Calculated properties

Ga-Zn-O in the amorphous phase (Ga:Zn at. ratio 1:1), O atom (bonded to 1 Ga and 3 Zn at 1.84 to 2.14 Å), sample 2, generated by quenching, no defect introduced / HSE06 on r²SCAN geometries (remark: such values missed their lab check; a learned potential made the glass) / ¹⁷O NMR quadrupolar coupling parameter C_Q: 2.57 MHz
a single Ru adatom on bare GaN(10-10) / transition-state theory on PBEsol with r²SCAN+rVV10's prefactor (remark: the same calculation in r2SCAN+rVV10 missed its lab check on barriers) / hop frequency per pathway in the easiest direction at 25 °C: 110000 s⁻¹ / hop frequency per pathway in the easiest direction at 100 °C: 3e+06 s⁻¹ / hop frequency per pathway in the easiest direction at 250 °C: 1.3e+08 s⁻¹ / hop frequency per pathway in the easiest direction at 400 °C: 1.1e+09 s⁻¹
Ta(CH3)3Cl adsorbed on N-terminated ε-TaN(10-11) / optB88-vdW//rev-vdW-DF2 (remark: the same calculation in rev-vdW-DF2 missed its lab check; some starts fell apart, so it may be short-lived) / formation energy ΔE_f with respect to solid tantalum and gaseous CH4, HCl and H2: -1.69 eV
aqueous-phase reaction between HF and SiF2(OH)(NHSiH3) forming SiH3(NH2) and SiF3(OH), purely implicit solvation in pure water, undissociated molecules at 1 M / r²SCAN-D4/SMD//B3LYP-D4 (remark: checked against only a few measurements; the continuum hydrates HF too weakly) / Gibbs free energy of reaction at 25 °C: -58.7 kJ/mol
O vacancy near the interface of amorphous Al2O3 on the (001) surface of bixbyite In2O3, 1.9 Å into the amorphous Al2O3 from interface 1, at a site bonded to 3 Al, Fermi level at the VBM of bixbyite In2O3, against O2 molecules / r2SCAN meta-GGA (remark: one site in one model; not checked against measurements) / formation energy (q = 0): 6.14 eV
L10 HgPt, crystal structure from r2SCAN / PBEsol + Boltzmann transport with a constant mean free path (remark: not checked against measurements) / orbital MR (B ⊥ I, Bλ = 100 T nm, three-axis average): 0.49 % / orbital MR (B ⊥ I, Bλ = 1000 T nm, three-axis average): 16 % / relative resistivity change from orbital motion in a longitudinal magnetic field, averaged over three axes at Bℓ = 100 T nm: 0.092 % / relative resistivity change from orbital motion in a longitudinal magnetic field, averaged over three axes at Bℓ = 1000 T nm: 1.8 %
Pca2₁ ZrO2 with Sc on 12.5% and Nb on 12.5% of the cation sites, stress-free, one Zr24Sc4Nb4O64 SQS, monodomain, 1 = long axis, 3 = polarization direction with fluorite as the nonpolar reference / r2SCAN meta-GGA (remark: not checked against measurements) / e33: -1.64 C/m2 / e31: -2.74 C/m2 / e32: -2.21 C/m2 / e15: -0.46 C/m2 / e24: 0.76 C/m2
polar orthorhombic (Pca21) Hf0.5Zr0.5O2, (001) film at 0% biaxial strain, one quasi-random Hf16Zr16O64 cell, uniform polarization reversal with oxygen crossing the cation planes, through Pbcm / DFT-LDA (remark: not checked against measurements) / switching barrier E_b: 150.6 meV per formula unit / c-axis spontaneous polarization, half the polarization change on switching: 66.8 μC/cm2
dissociative electron capture by gaseous TiF(OH)3 to give Ti(OH)3 + F⁻ / ωB97M-V//ωB97X-D3(BJ) (remark: not checked against measurements) / 0 K thermochemical limit for the reaction: 2.32 eV
the gas-phase reaction SiH2Me2 + HF → SiH2MeF + CH4 / transition-state theory on CCSD(T)//PBE0-D3(BJ) (remark: not checked against measurements; the barrier from the reactants' complex may be much higher) / log10 of the reaction frequency per molecule (s⁻¹) in 100 Pa of co-reactant at 200 °C: -14.1 / log10 of the reaction frequency per molecule (s⁻¹) in 100 Pa of co-reactant at 300 °C: -11.1 / log10 of the reaction frequency per molecule (s⁻¹) in 100 Pa of co-reactant at 400 °C: -9.0
amorphous SiO2 with 4.1 OH/nm², MoO2Cl2 adsorbed on a full inhibitor layer of ethanol (bound by EtOH + OH* → C2H5O* + H2O; 3.4 per nm²), less one molecule per cell,, slab cell with a surface area of 1.45 nm² / transition-state theory on ωB97M-V//r²SCAN+rVV10 (remark: not checked against measurements; one patch of a glass that a learned potential made; the slab has a lower form; with estimated vibrations) / activation energy for molecular desorption from the Arrhenius equation at 400 °C: 0.70 eV / common logarithm of k_des in s⁻¹ for the molecularly adsorbed species leaving intact at 250 °C: 10.7 / common logarithm of k_des in s⁻¹ for the molecularly adsorbed species leaving intact at 400 °C: 12.2 / common logarithm of k_des in s⁻¹ for the molecularly adsorbed species leaving intact at 550 °C: 13.1
In-Zn-O in the amorphous phase (In:Zn at. ratio 1:5), In atom (bonded to 5 O; 2.27 Å from the defect) at an O vacancy holding one H (charge -1; as H on metal; the missing O was bonded to 1 In and 3 Zn; nearest metals Zn at 1.8 Å, Zn at 2.2 Å, In at 2.3 Å, Zn at 2.5 Å and Zn at 3.1 Å) / r2SCAN meta-GGA (remark: such values missed their lab check, which had only other elements; a learned potential made the glass; it may ionize in a larger cell; metals trap two of the electrons, and in HSE06 such forms are almost never as stable as charge +1) / ¹¹⁵In quadrupolar coupling constant C_Q: 125 MHz / EFG asymmetry parameter η: 0.59
zinc-blende CdS, C-on-Cd substitution (CCd) / DD-RSH-CAM / trap level E_t − E_v (+2/+1): 1.42 eV / trap depth E_c − E_t (+2/+1): 1.26 eV / trap level E_t − E_v (+1/0): 2.20 eV / trap depth E_c − E_t (+1/0): 0.48 eV
α-Si3N4 [P31c, No. 159], Pt-on-Si substitution (PtSi), Wyckoff position 6c, coordinated by 4 N at an average distance of 1.74 Å / HSE06 hybrid DFT / d_min(Pt–N), q = -1: 1.98 Å / platinum displacement from the lattice site in the -1 charge state: 0.39 Å / d_min(Pt–N), q = -2: 2.01 Å / platinum displacement from the lattice site in the -2 charge state: 0.48 Å / d_min(Pt–N), q = -3: 2.03 Å / platinum displacement from the lattice site in the -3 charge state: 0.61 Å
the reaction RhO(CH2CHCHCH2)* → Rh(CH2CHCHCH2)* + O* on Rh(111) / optB88-vdW//rev-vdW-DF2 (remark: the same calculation in rev-vdW-DF2 missed its lab check; the saddle has no imaginary mode on a rigid slab; DFT didn't follow the whole path) / activation energy from the adsorbed reactant: 0.01 eV
anatase TiO2 [I41/amd, No. 141], Ni-on-Ti substitution (NiTi), lowest-energy structure taken separately for each charge / HSE06 hybrid DFT (remark: the supercell may bias an open shell's anisotropy; not checked against measurements) / dΔE_f/dε for (001) in-plane biaxial strain (positive in tension), q = -2, ε_F = 0 at the VBM: -175 meV/% / first derivative of the defect formation energy with respect to tensile strain, [100] uniaxial stress, q = -2, Fermi level pinned at the top of the valence band: -70 meV/%
Rh7La2 [R-3m, No. 166], crystal structure from r2SCAN / HSE06 + Boltzmann transport with a constant mean free path (remark: the same calculation in r2SCAN missed its lab check; so anisotropic that a polycrystal's value can lie far from the mean) / initial slope dρ_H/dB of the ordinary Hall resistivity for B ∥ a at 295 K (negative if electron-like): 0.545 ×10⁻¹⁰ m³/C / low-field ordinary Hall coeff. (295 K, B ∥ c, n-type negative): 2.45 ×10⁻¹⁰ m³/C / ordinary R_H at 295 K (low-field limit, directional average, negative if electron-like): 1.18 ×10⁻¹⁰ m³/C
clean Cu(111) vs. amorphous SiO2 with 4.1 OH/nm², initial uptake of TaCl5 with no inhibitor, P_prec = 10 Pa / transition-state theory on r²SCAN+rVV10 (no better than guessing on published processes) (remark: this method missed its lab check on sticking probabilities; first steps on ideal surfaces, not a film's selectivity; one patch of a glass that a learned potential made; the limits are for a further step that takes 1 s or no time; the slab has a lower form; this approach missed its lab check on selectivity) / lower limit of log_10[R_uptake(Cu(111))/R_uptake(SiO2)] at 400 °C: -2.0 / lower limit of log_10[R_uptake(Cu(111))/R_uptake(SiO2)] at 550 °C: -4.4 / log10(uptake rate on Cu(111) / uptake rate on SiO2) at 400 °C, upper limit: 0.2 / log10(uptake rate on Cu(111) / uptake rate on SiO2) at 550 °C, upper limit: 0.4
cleavage of hydrogen from surface-bound AlH2(CH3), with AlH(CH3) and H both staying adsorbed, on θ-CuAl2(001) terminated by aluminum / harmonic transition-state theory on rev-vdW-DF2 (remark: this method missed its lab check on barriers) / log10 k_fwd (s⁻¹) at 200 °C: 9.6 / log10 k_fwd (s⁻¹) at 300 °C: 10.2 / log10 k_fwd (s⁻¹) at 400 °C: 10.7 / log10(k_rev/s⁻¹) at 300 °C, per site at unit coverages: 11.7 / log10 of the reactive sticking coefficient at 300 °C: 0.0
4H-SiC(0001), with one H on each top Si atom, reaction Si-H* + SiMe3(NMe2) → Si-SiMe3* + HNMe2 (ligand exchange on a hydrogen-ended surface), 0.98 nm² cell / r²SCAN+rVV10 (remark: not checked against measurements; on the hexagonally stacked one of this polytype's two terraces) / ΔE‡ (from the adsorbed state): 2.74 eV / transition state energy with respect to the isolated reactants: 2.33 eV / reverse barrier from the adsorbed products: 1.80 eV / maximum uphill energy along the full pathway through desorption, from any state to any later one: 2.74 eV
In-Zn-O in the amorphous phase (In:Zn at. ratio 1:2), Zn atom (bonded to 4 O; 3.70 Å from the defect) at an O vacancy holding one H (charge +1; as H on metal; the missing O was bonded to 3 In and 1 Zn; nearest metals Zn at 2.1 Å, In at 2.1 Å, In at 2.6 Å, In at 3.1 Å and In at 3.2 Å) / r2SCAN meta-GGA (remark: such values missed their lab check; a learned potential made the glass) / zinc-67 quadrupolar coupling C_Q: 25.1 MHz / EFG asymmetry parameter η: 0.65
interstitial F in amorphous In-Ga-Zn oxide (In:Ga:Zn = 1:3:2), mean over sites, Fermi level at the conduction band minimum, against ½F2 / HISS (remark: a learned potential made the glass; not checked against measurements) / defect formation energy, q = -1: -4.04 eV
clean Co(0001), surface Co atom (bonded to H and 9 Co, and to Si of the adsorbate; 0.1 Å above the adsorbate-free surface's top heavy atom) beside reacted SiHCl3 (split into Cl2Si (on Co), H (on Co) and Cl (on Co)), adsorbate coverage of 1.19 per nm² / PBEsol ΔSCF on r²SCAN+rVV10 geometries (remark: its lab check passed, but had no case like this; its calibration, in a metal, may not carry over; other products may be lower; about the mean of a spin-split line) / BE(Co 2p3/2) relative to the Fermi edge with single-line experimental calibration: 778.27 eV
Al(CH3)3 on F-precovered Mo(110) (7.1 F/nm²), lateral cell area: 1.12 nm² / optB88-vdW//rev-vdW-DF2 (remark: the same calculation in rev-vdW-DF2 missed its lab check on clean surfaces; the layer rearranges into a higher form than its reference, and a lower one may exist) / adsorption energy, with more negative values meaning stronger binding: -1.35 eV
Be-doped tetragonal (P42/nmc) HfO2 with Be on 3.12% of cation sites and compensating vacancies on 1.56% of O sites, in-plane lattice fixed to the polar phase's (111) plane at 0% biaxial strain, most stable orientation of this phase, one Hf31BeO63 special quasirandom structure / r2SCAN meta-GGA (remark: not checked against measurements; the tetragonal cell is distorted, and is tetragonal only on average; the atoms moved further after the cell was relaxed, which leaves some stress) / average ion-clamped dielectric constant ε_∞: 4.63
the fourth transition state in the aqueous cleavage of the Si-N bond of SiF3-NH2 (a cluster model of silicon nitride) by HF, 3 further explicit waters, etchant at 1 mol/L, associative path; at this point: Si-N breaks and 3 H transfers / B3LYP-D4/C-PCM / silicon–nitrogen separation along the bond to the leaving group: 2.785 Å / magnitude of the imaginary wavenumber: 179 cm⁻¹
clean Ru(0001), reaction HfI4 → HfI3* + I* at a full inhibitor layer of trimethoxy(propyl)silane (bound by Si(nPr)(OMe)3 → SiC6H15O3* + ½ H2; 1.9 per nm²), in-plane cell area 1.57 nm², pressure of the gas 10 Pa / transition-state theory on optB88-vdW//r²SCAN+rVV10 (remark: not checked against measurements; from a constrained structure, not a true saddle; the inhibitors move aside, over an unknown barrier; the top may be a constrained point on the way into the layer; with estimated vibrations) / log10[k(250 °C)/s⁻¹] for the adsorbed precursor state reacting: 11.0 / log10 of the reaction probability per surface collision at 250 °C: -0.2
Ge substituting for one Si atom at a depth of 3.3 Å in Ni/Si-terminated NiSi(010), indices refer to a cell with b < a < c / RPBE on rescaled rev-vdW-DF2 geometries (remark: the same calculation in rev-vdW-DF2 missed its lab check on pure metals) / E_sub (Ge replacing Si, solid Ge and Si as references): 0.50 eV / seg. energy (ref. like site at depth 5.0 Å, negative favors this site): -0.02 eV
gaseous GePhCl3, name: trichloro(phenyl)germane / r²SCAN-D4//ωB97X-D3(BJ) (remark: not checked against measurements) / VIE: 9.53 eV / adiabatic ionization energy (AIE): 9.31 eV / adiabatic electron affinity (EA_a): 1.48 eV / vertical photodetachment energy of the anion: 3.10 eV
electron-induced loss of a singly charged fluorine cation from gas-phase CoF2Cl leaving neutral CoFCl and 2 free electrons / CCSD(T)//ωB97X-D3(BJ) (remark: not checked against measurements) / 0 K thermochemical limit for the reaction: 20.42 eV
H atom transfer from adsorbed SiH2Cl to the Si-terminated Mo3Si(110) surface, leaving SiHCl* / RPBE//rev-vdW-DF2 (remark: not checked against measurements) / reaction energy with each species adsorbed separately: 0.14 eV
molybdenite (MoS2) [P63/mmc, No. 194], Gd-on-Mo substitution (GdMo) / HSE06 hybrid DFT / d_min(Gd–S), q = -1: 2.59 Å / gadolinium displacement from the lattice site in the -1 charge state: 0.02 Å / d_min(Gd–S), q = -2: 2.59 Å / gadolinium displacement from the lattice site in the -2 charge state: 0.02 Å